Crystal & Symmetry & Functional & Result \\
\hline
Cs$_{2}$H$_{2}$Po & C2/c, #15 & r²SCAN with spin–orbit coupling & spin splitting ΔE$_{VB}$ 0.00 meV; valence-band spin-splitting coefficient α 0.00 eV Å; spin splitting of the conduction band 0.00 meV; spin-splitting parameter α of the conduction band 0.00 eV Å \\
IrZnAgF$_{6}$ & P$\bar{3}$1c, #163 & r²SCAN with spin–orbit coupling & spin splitting ΔE$_{VB}$ 0.00 meV; valence-band spin-splitting coefficient α 0.00 eV Å; spin splitting of the conduction band 0.00 meV; spin-splitting parameter α of the conduction band 0.00 eV Å \\
SbPO$_{4}$ & P2$_{1}$/m, #11 & r²SCAN with spin–orbit coupling & spin splitting ΔE$_{VB}$ 0.00 meV; valence-band spin-splitting coefficient α 0.00 eV Å; spin splitting of the conduction band 0.00 meV; spin-splitting parameter α of the conduction band 0.00 eV Å \\
Sr3Ge2As4 & C2/c & r²SCAN with spin–orbit coupling & spin splitting ΔE$_{VB}$ 0.00 meV; valence-band spin-splitting coefficient α 0.00 eV Å; spin splitting of the conduction band 0.00 meV; spin-splitting parameter α of the conduction band 0.00 eV Å \\
LuRbP$_{2}$S$_{6}$ & P$\bar{1}$, #2 & r²SCAN with spin–orbit coupling & spin splitting ΔE$_{VB}$ 0.00 meV; valence-band spin-splitting coefficient α 0.00 eV Å; spin splitting of the conduction band 0.00 meV; spin-splitting parameter α of the conduction band 0.00 eV Å \\
GeNTe & C2/m, #12 & r²SCAN with spin–orbit coupling & spin splitting ΔE$_{VB}$ 0.00 meV; valence-band spin-splitting coefficient α 0.00 eV Å; spin splitting of the conduction band 0.00 meV; spin-splitting parameter α of the conduction band 0.00 eV Å \\
NaNF & P21/c & r²SCAN with spin–orbit coupling & spin splitting ΔE$_{VB}$ 0.00 meV; valence-band spin-splitting coefficient α 0.00 eV Å; spin splitting of the conduction band 0.00 meV; spin-splitting parameter α of the conduction band 0.00 eV Å \\
RhCdIO$_{6}$ & P$\bar{3}$1c, #163 & r²SCAN with spin–orbit coupling & spin splitting ΔE$_{VB}$ 0.00 meV; valence-band spin-splitting coefficient α 0.00 eV Å; spin splitting of the conduction band 0.00 meV; spin-splitting parameter α of the conduction band 0.00 eV Å \\
Ag$_{6}$Si$_{2}$O$_{7}$ & P2/c, #13 & r²SCAN with spin–orbit coupling & spin splitting ΔE$_{VB}$ 0.00 meV; valence-band spin-splitting coefficient α 0.00 eV Å; spin splitting of the conduction band 0.00 meV; spin-splitting parameter α of the conduction band 0.00 eV Å \\
C$_{9}$H$_{11}$FN$_{2}$O$_{3}$ & P$\bar{1}$, #2 & r²SCAN with spin–orbit coupling & spin splitting ΔE$_{VB}$ 0.00 meV; valence-band spin-splitting coefficient α 0.00 eV Å; spin splitting of the conduction band 0.00 meV; spin-splitting parameter α of the conduction band 0.00 eV Å \\
CdSrBaSbP & Cmc2$_{1}$, #36 & r²SCAN with spin–orbit coupling & spin splitting ΔE$_{VB}$ 0.00 meV; valence-band spin-splitting coefficient α 0.21 eV Å; spin splitting of the conduction band 0.00 meV; spin-splitting parameter α of the conduction band 0.18 eV Å \\
SrK$_{2}$I$_{2}$Cl$_{2}$ & I4/mmm, #139 & r²SCAN with spin–orbit coupling & spin splitting ΔE$_{VB}$ 0.00 meV; valence-band spin-splitting coefficient α 0.00 eV Å; spin splitting of the conduction band 0.00 meV; spin-splitting parameter α of the conduction band 0.00 eV Å \\
C$_{26}$H$_{26}$BrN$_{3}$O$_{3}$ & P1, #1 & r²SCAN with spin–orbit coupling & spin splitting ΔE$_{VB}$ 1 meV; spin splitting of the conduction band 0.00 meV \\
ZrMg$_{2}$S$_{4}$ & P4$_{1}$22, #91 & r²SCAN with spin–orbit coupling & spin splitting ΔE$_{VB}$ 0.00 meV; spin splitting of the conduction band 0.00 meV \\
CsRuInH6 & P312 & r²SCAN with spin–orbit coupling & spin splitting ΔE$_{VB}$ 180 meV; spin splitting of the conduction band 37 meV \\
C$_{10}$H$_{13}$Cl$_{2}$N$_{3}$O$_{4}$ & P$\bar{1}$, #2 & r²SCAN with spin–orbit coupling & spin splitting ΔE$_{VB}$ 0.00 meV; valence-band spin-splitting coefficient α 0.00 eV Å; spin splitting of the conduction band 0.00 meV; spin-splitting parameter α of the conduction band 0.00 eV Å \\